Calculated properties

formula & space group & system & functional & remark & result \\
\hline
beta-silicon nitride & - & P substitutional on Si complexed with a P substitutional on Si, overall spin moment 1 μB when the defect charge is +1, 0 μB when it is 0, metastable arrangement when it is 0 & HISS + one-dimensional multiphonon theory with HSE06 coupling & one charge is never the lowest (negative U); depends on where the coupling is taken; such values missed their lab check badly, and real capture can be far faster & hole capture cross-section σ_p at 300 K via direct multiphonon emission, defect charge q = 0 before capture 1.3e-21 cm² \\
F-terminated m-HfO2(-111) (18.3 F nm⁻²) & - & surface Hf atom (bonded to 4 F and 4 O; 2.2 Å below the adsorbate-free surface's top heavy atom; one of 2 alike) beside intact adsorbed CoCp(CO)2, at a coverage of 0.76/nm² & r2SCAN on r2SCAN+rVV10 geometries & the surface is metastable, as it has a lower form; a bond of the surface opens; less sure, as electrons probably drifted into a level that the hole pulls down & QTAIM charge of Hf in the presence of the core hole, including the hole's charge 2.89 e \\
RhCl(PF3)2* + Si* -> Rh(PF3)2* + SiCl* on Rh (211) & - & - & harmonic transition-state theory on r2SCAN+rVV10//rev-vdW-DF2 & the same calculation in rev-vdW-DF2 missed its lab check on barriers; a bond is so stretched that an adsorbate may be little more than its pieces; a lower path, on which other bonds change too, may exist; the barrier may be far too high, as the path may not begin at the reactant's lowest pose; the slab's lower magnetic state isn't used & log10 k_fwd (s⁻¹ per site, unit coverages) at 200 °C -6.0; log10 k_fwd (s⁻¹ per site, unit coverages) at 300 °C -2.8; log10 k_fwd (s⁻¹ per site, unit coverages) at 400 °C -0.5 \\
3C-gallium phosphide & - & N substitutional on P complexed with a H interstitial defect, charge -1, atom: N with 4 Ga at 1.99 to 2.09 Å, part of the defect & r2SCAN ΔSCF & such values missed their lab check; one k-point can split like atoms by about 0.3 eV & N 1s core-level binding energy shift relative to substitutional N on the P site in charge state 0 -0.77 eV; initial-state contribution to the N 1s core-level shift relative to substitutional N on the P site in charge state 0 -0.78 eV; core-hole screening contribution to the N 1s binding-energy shift with respect to substitutional N_P with charge 0 0.01 eV \\
α-quartz SiO2(10-10) with 7.6 vicinal silanols per nm² & - & band of the Si-O stretch of OH bonded to Si (mixed with the motion of the slab's own bonds; the 3rd highest in wavenumber of 3 such; one mode per cell) at the reacting site after the step O-H* + HfCl4 → O-HfCl3* + HCl, 1.3 nm² cell & DFT-PBEsol & the product may have lower forms & mean bond distance of the stretching bonds 1.650 angstrom \\
hydroxylated w-ZnO(0001) with a bridging OH coverage of 5.6 nm⁻² & - & surface Zn atom (bonded to 3 O, and to C of the adsorbate; 1.0 Å below the adsorbate-free surface's top heavy atom) beside reacted ZnEt2 (split into C2H5Zn (on O) and C2H5 (on Zn)), at a coverage of 0.92/nm² & r2SCAN+rVV10 & the slab has an unscreened polarization field; other products may be lower & shortest Zn–O bond 1.98 angstrom; Zn-O bond length (max) 2.14 angstrom; zinc–carbon bond distance to the adsorbate 2.00 angstrom \\
aqueous oxidation of the Si-H bond of Si-H on the dimer of a nine-atom cage cut from Si(100) and capped with H (a cluster model of silicon) by H2SO5 & - & microsolvated by 3 additional waters, 1 M etchant with its components preassociated, oxidation in a single step & B3LYP-D4/C-PCM & this method missed its lab check; B3LYP-D4 and ωB97M-V disagree, so the saddle may be misplaced & Gibbs free energy at 25 °C of the upper point relative to the lower point (points taken from the ωB97M-V barrier) 97.7 kJ mol⁻¹ \\
PtAl2 (platinum dialuminide) & Fm-3m & La substitutional on Al & optB86b-vdW on r2SCAN geometries & not checked against measurements; may not be converged with the cell's size & dissolution energy of La with elemental bulk La and Al as reference states 1.41 eV \\
wurtzite aluminum nitride & - & Y substitutional on Al complexed with a Zn substitutional on Al, charge +1, spin 1, about C1 symmetry, nucleus: N with 2 Al at 1.87 to 1.93 Å, 1 Zn at 1.96 Å and 1 Y at 2.18 Å, with the most spin & DFT-HSE06 & - & isotropic ¹⁴N hfcc 12.2 MHz; dipolar hyperfine coupling T of ¹⁴N (A∥ = A_iso + 2T) 14.7 MHz; ¹⁴N NQCC 4.26 MHz; quadrupole asymmetry parameter 0.12; integrated spin magnetization in the atom's Voronoi volume 0.645 electrons; spin-up minus spin-down s occupation in the atom's PAW sphere 0.017 electrons \\
P21/c monoclinic phase of Hf0.5Zr0.5O2 with Ca dopants on 6.25% of cation sites and Ta co-dopants on 12.5% & - & zero stress, one Hf13Zr13Ta4Ca2O64 special quasirandom structure (SQS) & DFT-r2SCAN & - & average clamped static dielectric constant 19.6; smallest eigenvalue of the static ε_r tensor at zero strain change 15.9; middle eigenvalue of the static dielectric tensor at fixed strain 20.5; largest principal static dielectric constant at fixed strain 22.4 \\
TiSi2 (titanium disilicide) & Fddd & Sc diffusion via vacancies, Ti-substitutional, in a pair with V_Ti, axes chosen so that c > b > a, rich limits at Δμ_i = 0 or zero vacancy formation energy, whichever is reached first, without other compounds & optB86b-vdW on r2SCAN geometries & the same calculation in r2SCAN missed its lab check; an upper bound; diffusion in real samples may be far faster & E_a for diffusion, equilibrium c_v, Ti-rich 7.64 eV; E_a for diffusion, equilibrium c_v, Si-rich 5.99 eV \\
TiC (titanium carbide) & Fm-3m & Be substitutional on Ti & optB86b-vdW on r2SCAN geometries & not checked against measurements & dissolution energy of Be with elemental bulk Be and Ti as reference states 5.21 eV \\
regular O atom (as a self-trapping site) near the interface of amorphous HfO2 on amorphous InGaZn4O7 & - & 3.6 Å into the amorphous HfO2 from interface 2, at a site bonded to 3 Hf, Fermi level at the VBM of amorphous InGaZn4O7 & DFT-HSE06 & one site in one model; not checked against measurements & formation energy relative to the as-built neutral site at charge +1 -1.01 eV; formation energy relative to the as-built neutral site at charge 0 0.00 eV \\
fluorinated monoclinic HfO2(-111), with 18.3 F per nm² & - & reaction Hf* + 4 F* + SiH4(g) → Hf vacancy + HfHF3(g) + SiH3F(g) at a top Hf atom (originally bonded to 6 F; already out on the surface, 6.3 Å from its lattice site), in a rebuilt form of the surface, 1.31 nm² cell & ωB97M-V//r2SCAN+rVV10 & r2SCAN+rVV10 missed its lab check on which materials etch; the surface has many rebuilt forms, and lower ones may exist; the surface is metastable, as it has a lower form & overall ΔE per removed atom 3.49 eV \\
non-crystalline InGaZnO4 & - & reaction Zn-O + HBr → Zn-Br + H-O of one molecule with one Zn-O bond, at one 2.05 Å bond chosen for a low-lying TS, where the attacked Zn has 4 O neighbors and the leaving O has 2 Ga and 2 Zn, at 99°, 113° and 126° to the bond & rev-vdW-DF2 on r2SCAN+rVV10 geometries & the same calculation in r2SCAN+rVV10 missed its lab check on reaction energies; a learned potential made the glass; other bonds change too; the search is unsure in glasses with a metal; the molecule falls apart with no barrier & overall reaction energy from the free gas molecule and guest-free glass to the product (negative if downhill) 0.07 eV \\
amorphous In-Ga-Zn oxide (In:Ga:Zn = 1:4:1) & - & O atom (bonded to 3 Ga and 1 Zn; 3.12 Å from the defect) at an O vacancy holding one H (charge +1; as H on metal; the missing O was bonded to 1 In, 2 Ga and 1 Zn; nearest metals Ga at 1.8 Å, Zn at 2.1 Å, Ga at 2.3 Å, In at 2.4 Å and Ga at 3.5 Å) & DFT-r2SCAN & such values missed their lab check; a learned potential made the glass & nuclear quadrupole coupling constant C_Q of ¹⁷O 3.29 MHz; η (EFG) 0.89 \\
amorphous ZrO2 on amorphous Al2O3 & - & Zr atom (bonded to 6 O at 2.04 to 2.31 Å; 2.5 Å from the defect's centre; 4.1 Å into the amorphous ZrO2 from the interface) at an O vacancy (charge +2; 5.6 Å into the amorphous ZrO2 from the interface) in a stack & DFT-HSE06 & one small model of the interface; includes a wider rearrangement of the stack & IAO partial charge on Zr in the ground state 1.63 e \\
gaseous CHFClI & - & name: chlorofluoroiodomethane & binary-encounter-Bethe (BEB) theory on G0W0 levels//ωB97X-D3(BJ) & not checked against measurements & total ionization cross section at an incident electron energy of 12 eV 0.642 Å²; total ionization cross section at an incident electron energy of 15 eV 2.23 Å²; total ionization cross section at an incident electron energy of 20 eV 4.77 Å²; total ionization cross section at an incident electron energy of 30 eV 8.31 Å²; total ionization cross section at an incident electron energy of 50 eV 11.1 Å²; total ionization cross section at an incident electron energy of 70 eV 11.5 Å² \\
cristobalite-like germanium diselenide & I-42d & Li interstitial defect & r2SCAN+rVV10 & this charge state isn't settled & shortest Li–Se separation, defect charge -1 2.55 angstrom \\
amorphous 2:1:2 indium-gallium-zinc oxide & - & Ga atom (bonded to 4 O at 1.85 to 1.92 Å), quenched structure 7, no defects & r2SCAN with semicore states & such values missed their lab check; a learned potential made the glass & nuclear quadrupole coupling constant C_Q of ⁷¹Ga 9.6 MHz \\
a-GaZnO (Ga:Zn = 1:2) & - & Ga atom (bonded to 5 O; 3.60 Å from the defect) at interstitial H (charge -1; as H on metal; nearest metals Zn at 1.6 Å, Zn at 1.7 Å, Zn at 2.3 Å, Zn at 2.5 Å and Ga at 2.9 Å) & DFT-r2SCAN & such values missed their lab check; a learned potential made the glass; usually not the lowest form at this charge; the sign means little, as η is near 1 & nuclear quadrupole coupling constant C_Q of ⁷¹Ga -25.6 MHz; η (EFG) 0.95 \\
a-InZnO (In:Zn = 1:5) & - & O atom (bonded to 4 Zn; 3.73 Å from the defect) at interstitial H (charge -1; as a hydroxyl; nearest metals Zn at 2.5 Å, Zn at 2.5 Å, Zn at 2.5 Å, Zn at 2.6 Å and Zn at 3.1 Å) & DFT-r2SCAN & not checked against measurements; a learned potential made the glass; it may ionize in a larger cell; metals trap two of the electrons, and in HSE06 such forms are almost never as stable as charge +1; without the cell's charged background, about 0.2 eV higher per unit of positive charge; with the core hole its sign may differ & initial-state O 1s core-level binding energy shift relative to the O average in the defect-free film 0.03 eV; initial-state oxygen 1s core-electron binding energy minus that of the same atom without the defect -0.19 eV \\
Rh2Si & Pnma & Co2Si-type structure, axes b < a < c, in shear on (101) along [010], other stresses relaxed & DFT-r2SCAN & - & true shear stress τ at γ = 1.4% 1.66 GPa; true shear stress τ at γ = 3.5% 4.09 GPa; true shear stress τ at γ = 7% 7.71 GPa; true shear stress τ at γ = 10.5% 10.0 GPa; true shear stress τ at γ = 12.2% 10.3 GPa; true shear stress τ at γ = 14% 10.1 GPa \\
Ru(acac)2(CO)2 adsorbed on Ru(10-11) & - & acac: acetylacetonate & optB88-vdW//rev-vdW-DF2 & the same calculation in rev-vdW-DF2 missed its lab check & energy of adsorption (negative = exothermic) -4.29 eV; ΔE_f [Ru(s), CH4(g), H2O(g), H2(g) reference] 9.49 eV \\